Calculated properties

Q: What does r²SCAN+rVV10 give for HoPm2Rb3Se6 [C2/m]?
A: The distance between the nearest holmium and selenium atoms is 2.88 Å, the distance between the nearest promethium and selenium atoms is 2.95 Å and the distance between the nearest rubidium and selenium atoms is 3.40 Å.

Task: estimate the r2SCAN result for Mn4TaTi3 [Pmmm].
Answer: distance between the nearest titanium and manganese atoms 2.58 Å and distance between the nearest tantalum and manganese atoms 2.62 Å

Q: What does r²SCAN+rVV10 give for SnSrOSe [Pnma]?
A: The distance between the nearest tin and oxygen atoms is 2.02 Å, the distance between the nearest strontium and oxygen atoms is 2.45 Å and the distance between the nearest tin and selenium atoms is 2.76 Å.

Task: estimate the r²SCAN+rVV10 result for GeS [P6_3mc].
Answer: distance between the nearest germanium and sulfur atoms 2.42 Å

Q: What does r2SCAN give for IrMn3 [P6_3/mmc]?
A: The shortest Mn–Mn distance is 2.67 Å and the distance between the nearest manganese and iridium atoms is 2.69 Å.

Task: estimate the r2SCAN result for Rh4Ni5Mn [C2/m].
Answer: distance between the nearest nickel and rhodium atoms 2.50 Å and distance between the nearest manganese and nickel atoms 2.60 Å

Task: estimate the r2SCAN result for AgZr2 [Cmcm].
Answer: distance between the nearest zirconium and silver atoms 2.97 Å and shortest Zr–Zr distance 3.10 Å

Task: estimate the r2SCAN result for Zr2VNi4As4 [Pm].
Answer: distance between the nearest nickel and arsenic atoms 2.34 Å, distance between the nearest vanadium and arsenic atoms 2.47 Å and distance between the nearest zirconium and nickel atoms 2.70 Å

Q: What does r2SCAN give for AgCa2Si [Fm-3m]?
A: The distance between the nearest calcium and silver atoms is 3.13 Å and the distance between the nearest calcium and silicon atoms is 3.13 Å.

Task: estimate the r2SCAN result for Pt2PdMn [I4/mmm].
Answer: distance between the nearest manganese and palladium atoms 2.75 Å and shortest Pt–Pt distance 2.75 Å

Task: estimate the r²SCAN+U result for NbW3P6O24 [P1].
Answer: distance between the nearest phosphorus and oxygen atoms 1.49 Å, distance between the nearest tungsten and oxygen atoms 1.89 Å and distance between the nearest niobium and oxygen atoms 1.95 Å

Task: estimate the r²SCAN+rVV10 result for Ba2SrThTe7 [Imm2].
Answer: shortest Te–Te distance 2.75 Å, distance between the nearest thorium and tellurium atoms 3.17 Å, distance between the nearest strontium and tellurium atoms 3.39 Å and distance between the nearest barium and tellurium atoms 3.45 Å